ordered Ta0.5Nb0.5WSe4 (No. 25); LDA (remark: doubtful: it includes the strain energy of another functional's geometry); formation energy -0.72 eV/atom
GaB2N2P (No. 38); LDA (remark: doubtful: it includes the strain energy of another functional's geometry); formation energy -0.38 eV/atom
yttrium scandium indium nitride (YSc2In3N6) (No. 12); GGA-PBE (remark: doubtful: it includes the strain energy of another functional's geometry); formation energy -0.69 eV/atom
ordered Hf0.5Zr0.5GeO4 (No. 6); GGA-PBE; formation energy -2.44 eV/atom